First-principles data

## HfRe in Pm-3m, O interstitial
r2SCAN meta-GGA results
interstitial oxygen binding energy: 3.50 eV
relaxation volume Ω_rel of an interstitial oxygen atom: 8.6 Å3
ΔM_tot of the cell on adding one O atom: 0.00 Bohr magnetons